wurtzite AlN [P63mc], Be dopant on an Al site paired with a Sc dopant on an Al site, charge 0, spin 1/2, about C1 symmetry, nucleus: Sc with 4 N at 2.04 to 2.08 Å, part of the defect, 3.78 Å from the atom with the most spin | r2SCAN on HSE06 geometries (remark: not checked against measurements) | quadrupole coupling eQVzz/h of ⁴⁵Sc -10.9 MHz
baddeleyite (ZrO2), Sc dopant on a Zr site paired with H in an interstitial position, charge -1, spin 1/2, about C1 symmetry, nucleus: Sc with 7 O at 2.09 to 2.23 Å and 1 H at 2.27 Å, part of the defect, 4.18 Å from the atom with the most spin | DD-PBE0 on HSE06 geometries (remark: not checked against measurements; this charge is never the stable one) | quadrupole coupling eQVzz/h of ⁴⁵Sc 5.88 MHz
anatase (TiO2), Sc dopant on a Ti site, charge 0, spin 1/2, about C2v symmetry, nucleus: Sc with 6 O at 2.03 to 2.24 Å, part of the defect, 2.24 Å from the atom with the most spin | HSE06 (remark: not checked against measurements; a lower, rearranged state exists) | quadrupole coupling eQVzz/h of ⁴⁵Sc -13.2 MHz | field-gradient asymmetry η 0.59
ordered Hf0.5Zr0.5O2 [Pc], Sc dopant on a Hf site paired with a Si dopant on a Hf site, polar orthorhombic phase, Hf and Zr in alternate (001) planes, charge 0, spin 1/2, about C1 symmetry, nucleus: Sc with 7 O at 2.04 to 2.80 Å, part of the defect, 2.8 Å from the atom with the most spin | DD-PBE0 on HSE06 geometries (remark: not checked against measurements; a lower, rearranged state exists) | quadrupole coupling eQVzz/h of ⁴⁵Sc -20.6 MHz
monoclinic HfO2, Sc dopant on a Hf site paired with a Sn dopant on a Hf site, charge 0, spin 1/2, about C1 symmetry, nucleus: Sc with 7 O at 2.05 to 2.34 Å, part of the defect, 2.19 Å from the atom with the most spin | DD-PBE0 on HSE06 geometries (remark: not checked against measurements) | quadrupole coupling eQVzz/h of ⁴⁵Sc -16.7 MHz
4H-SiC [P63mc], Al dopant on a Si site paired with a Sc dopant on a Si site, 4H polytype, charge -1, spin 1/2, on the hexagonal site of Si and the quasi-cubic site of Si, about Cs symmetry, nucleus: Sc with 4 C at 2.09 to 2.17 Å, part of the defect, 2.14 Å from the atom with the most spin | HSE06 (remark: not checked against measurements; the sign means little, as η is near 1) | quadrupole coupling eQVzz/h of ⁴⁵Sc 13.6 MHz | field-gradient asymmetry η 0.98